First-principles data

r2SCAN gives tetragonal AuCu₂Se₄Sn (space group I4̄2m) a Cu 3d PDOS per atom integrated over occupied states of 9.7, a band center ε_3d − E_F of occupied Cu states of -2.16 eV, an Au 5d PDOS per atom integrated over occupied states of 9.6, a band center ε_5d − E_F of occupied Au states of -3.55 eV, a Sn 5s PDOS per atom integrated over occupied states of 1.4 and a band center ε_5s − E_F of occupied Sn states of -8.07 eV. r2SCAN+rVV10 predicts that Ba2Au4BiSb3 (space group P-4m2) has a barium electric field gradient (V_zz) of 1.44 ×10²¹ V/m², an asymmetry parameter of the electric field gradient at Ba of 0.33, a Ba quadrupolar coupling magnitude of 8.23 MHz, a highest Ba NQR frequency of 4.19 MHz, a bismuth electric field gradient (V_zz) of -56.6 ×10²¹ V/m² and an asymmetry parameter of the electric field gradient at Bi of 0.00.